With PBE, we obtain for an isolated sheet of Re2WS3Se3 (biaxially strained in plane by -2%) an elastic strain energy of 10.11 meV per atom and a mean in-plane 2D stress (positive = tensile) of -2.715 N/m.
With PBE, we obtain for Zr2TiHfO8 (I-42m, tetragonal) (-1.5% biaxial strain parallel to (110)) an elastic strain energy of 2.474 meV per atom and an average in-plane normal stress (+ tensile, − compressive) of -2.333 GPa.
With PBEsol, we obtain for Si2CGe (I-42d, tetragonal) (+1.5% biaxial strain parallel to (100)) an elastic strain energy of 4.749 meV per atom and an average in-plane normal stress (+ tensile, − compressive) of 3.530 GPa.
Calculations on zinc-blende SiGe (F-43m, cubic) (-1.5% biaxial strain parallel to (001)) with PBEsol yield an elastic strain energy of 4.796 meV per atom and an average in-plane normal stress (+ tensile, − compressive) of -2.389 GPa.
Calculations on kappa-Al2O3 (+2.4% biaxial strain parallel to (010)) with PET-OMat-S (machine-learned potential) yield an elastic strain energy of 11.62 meV per atom and an average in-plane normal stress (+ tensile, − compressive) of 7.965 GPa.
With bond-order (force field), we obtain for Cd3ZnTe4 (Cm) (-1.5% biaxial strain in the (001) plane) an elastic strain energy of 3.029 meV per atom and an average in-plane normal stress (+ tensile, − compressive) of -1.011 GPa.
Calculations on V5B2Si (I4/mcm, tetragonal) (uniaxially strained by +1% along [110]) with PET-OMAD-S (machine-learned potential) yield an elastic strain energy of 1.266 meV per atom and a σ (uniaxial, tension positive) of 3.694 GPa.
Calculations on 3C-SiC (F-43m) (-1% biaxial strain in the (111) plane) with r²SCAN yield an elastic strain energy of 4.480 meV per atom and an average in-plane normal stress (+ tensile, − compressive) of -6.357 GPa.
Calculations on InGaSe2 (I222) (+3.6% biaxial strain in the (001) plane) with r²SCAN yield an elastic strain energy of 12.46 meV per atom and an average in-plane normal stress (+ tensile, − compressive) of 2.074 GPa.
Calculations on VTi2HfO8 (Pmmm, orthorhombic) (+5.4% shear deformation between [010] and [001]) with CHGNet 0.3.0 (machine-learned potential) yield an elastic strain energy of 3.480 meV per atom and a shearing stress of 1.856 GPa.
Calculations on VScC2 (R-3m, rhombohedral) (+2.4% (10-10) biaxial strain, out-of-plane dimension fixed) with PET-OMat-S (machine-learned potential) yield an elastic strain energy of 18.92 meV per atom and an average in-plane normal stress (+ tensile, − compressive) of 11.34 GPa.
Calculations on ErSi2 (P6/mmm, hexagonal) (-1% biaxial strain parallel to (0001)) with CHGNet 0.3.0 (machine-learned potential) yield an elastic strain energy of 1.777 meV per atom and an average in-plane normal stress (+ tensile, − compressive) of -1.628 GPa.
Calculations on ScBa2NbO6 (P4/mmm) (+0.8% biaxial strain in the (001) plane) with MACE-MPA-0 (machine-learned potential) yield an elastic strain energy of 1.737 meV per atom and an average in-plane normal stress (+ tensile, − compressive) of 2.352 GPa.
Calculations on W4S3Se5 (Cm, monoclinic) (ε = +3% along [010], all other strain components zero) with GFN1-xTB (tight binding) yield an elastic strain energy of 8.890 meV per atom and a σ (uniaxial, tension positive) of 5.027 GPa.
Calculations on AlGa3N4 (P3m1, trigonal) (+1% (0001) biaxial strain, out-of-plane dimension fixed) with PET-OMat-S (machine-learned potential) yield an elastic strain energy of 3.149 meV per atom and an average in-plane normal stress (+ tensile, − compressive) of 4.325 GPa.
Calculations on CuAgO (Cmme, orthorhombic) (uniaxially strained by +2.4% along [001]) with PBE yield an elastic strain energy of -0.067 meV per atom.
Calculations on TiSe2O6 (P21/c) (-1.5% biaxial strain in the (100) plane) with r2SCAN+D3(BJ)-ATM yield an elastic strain energy of 1.620 meV per atom and an average in-plane normal stress (+ tensile, − compressive) of -1.285 GPa.
With GFN1-xTB (tight binding), we obtain for Mo3WSe8 (P-6m2, hexagonal) (uniaxially strained by -1% along [1-100]) an elastic strain energy of 0.845 meV per atom and a σ (uniaxial, tension positive) of -1.386 GPa.
With r²SCAN, we obtain for an isolated sheet of BSb (biaxially strained in plane by +1%) an elastic strain energy of 4.429 meV per atom and a mean in-plane 2D stress (positive = tensile) of 1.294 N/m.
Calculations on SiGe7 (P-43m, cubic) (-1.5% (001) biaxial strain, out-of-plane dimension fixed) with Tersoff (force field) yield an elastic strain energy of 6.060 meV per atom and an average in-plane normal stress (+ tensile, − compressive) of -3.001 GPa.
Calculations on Sn2CuAu (P-3m1, trigonal) (-2.4% (10-10) biaxial strain, out-of-plane dimension fixed) with PET-MAD-S 1.6 (machine-learned potential) yield an elastic strain energy of 14.79 meV per atom and an average in-plane normal stress (+ tensile, − compressive) of -5.074 GPa.
With PET-OMat-S (machine-learned potential), we obtain for Pt3PbCaO8 (R3m, rhombohedral) (uniaxially strained by +3% along [11-20]) an elastic strain energy of 5.525 meV per atom and a σ (uniaxial, tension positive) of 4.098 GPa.
With MEAM (force field), we obtain for MnCoNi2 (Pmmm) (-0.5% uniaxial strain along [001]) an elastic strain energy of 0.175 meV per atom and a σ (uniaxial, tension positive) of -1.000 GPa.
Calculations on Be2Hf2AlSb (P-6m2) (-0.8% biaxial strain in the (0001) plane) with PET-OMAD-S (machine-learned potential) yield an elastic strain energy of 1.213 meV per atom and an average in-plane normal stress (+ tensile, − compressive) of -1.535 GPa.
Calculations on 4H-ZnS (-1.5% biaxial strain parallel to (0001)) with PBE yield an elastic strain energy of 4.567 meV per atom and an average in-plane normal stress (+ tensile, − compressive) of -2.280 GPa.
With SevenNet-0 (machine-learned potential), we obtain for chalcopyrite GaCuSe2 (I-42d, tetragonal) (-1.6% biaxial strain parallel to (001)) an elastic strain energy of 2.062 meV per atom and an average in-plane normal stress (+ tensile, − compressive) of -0.923 GPa.
Calculations on InSc4N5 (R-3m, rhombohedral) (-3% biaxial strain parallel to (0001)) with PET-MAD-S 1.6 (machine-learned potential) yield an elastic strain energy of 32.54 meV per atom and an average in-plane normal stress (+ tensile, − compressive) of -15.91 GPa.
Calculations on MnCdTe2 (Cmmm, orthorhombic) (+2% biaxial strain parallel to (100)) with CHGNet 0.3.0 (machine-learned potential) yield an elastic strain energy of 4.002 meV per atom and an average in-plane normal stress (+ tensile, − compressive) of 1.151 GPa.
Calculations on PdPbO2 (Imma, orthorhombic) (uniaxially strained by -0.75% along [001]) with PBE yield an elastic strain energy of 0.141 meV per atom and a σ (uniaxial, tension positive) of -0.300 GPa.
Calculations on Ru2PbSrO6 (I-42m, tetragonal) (-2% biaxial strain parallel to (110)) with MACE-MPA-0 (machine-learned potential) yield an elastic strain energy of 7.392 meV per atom and an average in-plane normal stress (+ tensile, − compressive) of -4.748 GPa.
With PET-OMAD-S (machine-learned potential), we obtain for TiSiC2 (P3m1, trigonal) (+0.8% biaxial strain parallel to (0001)) an elastic strain energy of 1.615 meV per atom and an average in-plane normal stress (+ tensile, − compressive) of 2.714 GPa.
With rigid-ion Morse (force field), we obtain for Sn3SiO8 (R-3) (+0.5% biaxial strain in the (0001) plane) an elastic strain energy of 0.903 meV per atom and an average in-plane normal stress (+ tensile, − compressive) of 2.787 GPa.